{"formula": "orthorhombic AlCuAgPt", "sg": "Pmmm", "case": "biaxially strained by -0.8% in the (001) plane", "xc": "PET-MAD-S 1.6 (machine-learned potential)", "strain-induced change in total energy [meV/atom]": 1.432, "average in-plane normal stress (+ tensile, − compressive) [GPa]": -1.972}
{"formula": "rhombohedral MnHgNa2Cl6", "sg": "R3", "case": "FM ordering", "xc": "r²SCAN", "magnetization M [μ_B/atom]": 0.5}